{"compound": "Cu self-diffusion along the coincidence interface of Cu(111) with Ti(0001)", "system": "4:3 lattice match, 30° rotation, strains of -0.6% and -0.6% in Ti", "method": "DFT (PBEsol)", "remark": "the same calculation in r2SCAN missed its lab check; an idealized interface; may depend on the cell's width", "SIA formation energy of Cu [eV]": 1.66}